First-principles data

1. MgHg2ZnS4 (R3m), (11-20) surface plane, film thickness 10.1 Å: HISS valence band maximum below the vacuum level 6.72 eV
2. MgCdTe2 (Pmc2_1), (110) surface plane, film thickness 15.8 Å: HSE06 valence band maximum below the vacuum level 6.07 eV
3. Ba2AuP, (110) film, about 8 Å thick (on the ordered crystal's own axes), with Sb for the outermost P: PBEsol+D3 valence band maximum below the vacuum level 3.10 eV
4. SrO2 (Immm), (100) surface plane, film thickness 6.3 Å: HSE06 valence band maximum below the vacuum level 3.89 eV
5. CuI (P-3m1), sheet, 3 layers: HISS+SOC valence band maximum below the vacuum level 5.64 eV [measured: CuI (F-43m): ionisation energy = 6 eV (photoemission threshold)]
6. Sr5N2S2 (C2/m), (110) surface plane, film thickness 13.4 Å: HSE06 valence band maximum below the vacuum level 3.59 eV
7. K2NiF6 (Fm-3m), (111) surface, 14.0 Å film: r²SCAN+rVV10 valence band maximum below the vacuum level 8.13 eV
8. PtOF2 (Pca21), sheet, 1 layer: GAM valence band maximum below the vacuum level 8.97 eV
9. ZnV2O6 (Amm2), (110) surface plane, film thickness 5.6 Å: HISS valence band maximum below the vacuum level 9.41 eV
10. CuCdAlTe3 (Cm), (010) surface plane, film thickness 8.7 Å: r²SCAN+D3(BJ)-ATM valence band maximum below the vacuum level 5.09 eV
11. CdPSe2S, sheet: PBEsol valence band maximum below the vacuum level 5.70 eV
12. CuBiSF2 (Cmcm), (110) surface plane, film thickness 7.3 Å: r²SCAN valence band maximum below the vacuum level 5.66 eV
13. K2TlVSe4 (I-42m), (100) surface plane, film thickness 7.8 Å: r²SCAN valence band maximum below the vacuum level 5.73 eV
14. CuZrF6 (C2/m), (001) surface plane, film thickness 8.3 Å: r²SCAN valence band maximum below the vacuum level 8.56 eV
15. Cs2Sb (Pnma), (100) surface plane, film thickness 16.0 Å: r²SCAN valence band maximum below the vacuum level 1.29 eV
16. Ca2Ti3O8 (C2/m), (110) surface plane, film thickness 10.4 Å: BEEF-vdW valence band maximum below the vacuum level 6.31 eV